Computed values

Fd3̄m LaRu₂(111)/Im3̄m Nb(110) junction
functional: r2SCAN+rVV10
work of separation: 3.32 J/m²
shortest distance across: 2.36 Å
contact potential: -2.62 eV

P6₃/mcm Hf₅Al₃N(101̄0)/Fd3̄m CoCr₂O₄(110)
functional: r2SCAN+rVV10 with HSE06 band edges
remark: this method failed a lab check: a barrier's change between two metals on one substrate
electron barrier: 1.41 eV
hole barrier: 2.45 eV

P21/c As2S3(010) on Pmc21 ScAlN2(110) [wurtzite (10-10)]
functional: r2SCAN+rVV10
work of separation: 0.91 J/m²
shortest distance across: 1.84 Å
interface dipole: 1.30 eV

Fddd TiGe2(111) on I4/mmm Ba2ZrS4(001)
functional: r2SCAN+rVV10
remark: this method failed a lab check: work of separation
work of separation: 0.63 J/m²

I4/mmm PbF4(001) on Pnma BaBr2(100)
functional: r2SCAN+rVV10
work of separation: 0.79 J/m²
shortest distance across: 2.51 Å

C2/m NiPS₃(001)/P6₃/mmc MoSe₂(0001) junction
functional: r2SCAN+rVV10
work of separation: 0.33 J/m²
shortest distance across: 3.72 Å
interface dipole: -0.13 eV

Bi₂Te₂Se/HfSeS vdW heterojunction
functional: r2SCAN+rVV10
binding energy: 13.45 meV/Å²
spacing: 3.514 Å
interface dipole: -0.071 eV

WSi₂ on a 6H-SiC(0001) substrate
functional: r2SCAN with HSE06 band edges
remark: this method failed its lab check
electron barrier: 1.65 eV
hole barrier: 1.26 eV

I4/mmm In(101)/I4₁/a NbO₂(100) junction
functional: r2SCAN+rVV10
shortest distance across: 2.33 Å
interface dipole: 0.09 eV

Pm3̄n V₃Si(110)/F4̄3m ZnSe(110) junction
functional: r2SCAN+rVV10
shortest distance across: 2.38 Å
interface dipole: -0.44 eV

P63/mmc Tm(0001) on F-43m CdTe(110)
functional: r2SCAN+rVV10
shortest distance across: 2.91 Å
interface dipole: -0.78 eV

crystalline Ti3MoN4 on amorphous HfO2 with 2 O/nm² between them
functional: r2SCAN with HSE06 band edges
remark: a learned potential made the glass; doubtful
hole barrier: 3.692 eV

I4/mcm Ta₂Ni(110)/P4₁2₁2 SiO₂(101)
functional: r2SCAN+rVV10 with HSE06 band edges
remark: this method failed a lab check: a barrier's change between two metals on one substrate
electron barrier: 2.10 eV
hole barrier: 5.46 eV

I-42d CdGeAs2(100) on F-43m CdS(100), fit 2
functional: r2SCAN+rVV10
remark: not checked against measurements
valence offset (film less substrate): 1.00 eV
conduction offset (film less substrate): -0.40 eV

film of Cm ScAl₃N₄(010) [wurtzite (11-20)] on Fd3̄m Si(111)
functional: r2SCAN+rVV10 with HSE06 band edges
valence offset (film less substrate): -2.59 eV
conduction offset (film less substrate): 1.34 eV

MoS2 on ZrNBr
functional: r2SCAN+rVV10 with HSE06 band edges
remark: this method failed a lab check: barrier for holes
hole barrier from the lower sheet into the upper: -0.764 eV

TiY/amorphous SiO₂ interface
functional: DFT-r2SCAN
remark: a learned potential made the glass
effective work function: 3.142 eV
work function of the parted electrode: 2.807 eV

P6₃/mmc Ti(0001)/F4̄3m ZrCoBi(110) junction
functional: r2SCAN+rVV10
remark: this method failed a lab check: work of separation
work of separation: 3.47 J/m²

Cr on an InP(110) substrate
functional: DFT-r2SCAN
interface energy: 1.00 J/m²

interface of In₀.₄₃₇₅Ga₀.₅₆₂₅As₀.₈₁₂₅P₀.₁₈₇₅ with MgSe (substrate: InP(110))
functional: HSE06 with spin–orbit coupling
remark: this method failed a lab check: barrier for electrons
electron barrier from the first layer into the second: 0.967 eV

P4₂/mnm TaO₂(110)/P4̄m2 InGaAs₂(100) [zincblende (110)] junction
functional: r2SCAN+rVV10
shortest distance across: 1.91 Å
interface dipole: -0.42 eV

FeGe on a GaN(0001̄) substrate
functional: r2SCAN with HSE06 band edges
remark: this method failed its lab check
electron barrier: 0.12 eV
hole barrier: 3.04 eV

P6/mmm TaB₂(101̄1)/Fm3̄m MgO(100) junction
functional: r2SCAN+rVV10
remark: this method failed a lab check: work of separation
work of separation: 0.96 J/m²

F-43m BP(100) on F-43m GaN(100), fit 2
functional: DFT-HSE06
valence offset (film less substrate): 2.18 eV

CaSi on a β-Ga₂O₃(010) substrate
functional: r2SCAN with HSE06 band edges
remark: this method failed its lab check
electron barrier: -0.10 eV
hole barrier: 4.29 eV

Pt₃Ni/amorphous Al₂O₃ interface
functional: r2SCAN with HSE06 band edges
remark: a learned potential made the glass; doubtful
hole barrier: 3.26 eV

P6₄22 TaSi₂(0001)/R3̄ MgPSe₃(0001)
functional: r2SCAN+rVV10 with HSE06 band edges
remark: this method failed a lab check: a barrier's change between two metals on one substrate
electron barrier: 0.91 eV
hole barrier: 2.09 eV

silicon replacing germanium at the interface between NiGe(010) and Ge(001), 1.55×10¹⁴ per cm²
functional: DFT-r2SCAN
remark: the Fermi level reaches a band edge; an idealized interface; this method failed its lab check
shift of the electron barrier (doped less clean): 0.00 eV

amorphous Ba₂La₂O₅ in contact with 4H-SiC
functional: r2SCAN with hybrid band edges
remark: a learned potential made the glass
hole barrier: 1.438 eV

P4/nmm SrHCl(001) on F-43m SiC(110)
functional: r2SCAN+rVV10 with HSE06 band edges
valence offset (film less substrate): -1.11 eV
conduction offset (film less substrate): 1.71 eV

R3̄m Bi(0001)/Fm3̄m Au(111) junction
functional: r2SCAN+rVV10
work of separation: 1.08 J/m²
shortest distance across: 2.79 Å
contact potential: -1.28 eV

Pm3̄m FeNi₃(111)/P6₄22 TaSi₂(0001) junction
functional: r2SCAN+rVV10
work of separation: 4.75 J/m²
shortest distance across: 2.28 Å
contact potential: 1.03 eV